Within LDA, RuO$_{2}$ (P4$_{2}$/mnm, tetragonal) (-2.25% (001) biaxial strain) is found to have a lowest zone-center optical phonon frequency (negative if imaginary) of 163.0 cm⁻¹.
In$_{2}$Sc$_{2}$Zr (I4/mmm, tetragonal) was studied in LDA, where its average DOS within approximately ±0.2 eV of the Fermi level equals 1.103 states/eV per atom.
TlLiCd$_{3}$O$_{4}$ (Cm, monoclinic) was studied in LDA, where its hole conductivity effective mass (directional harmonic mean) equals 0.936 m₀.
Within PBEsol, Hf$_{2}$TiTaN (P4/mmm, tetragonal) is found to have a unit cell dimension a of 4.445 Å, a cell length c of 4.067 Å, a density of 12.39 g/cc and a ⟨d$_{NN}$⟩ of 2.305 Å.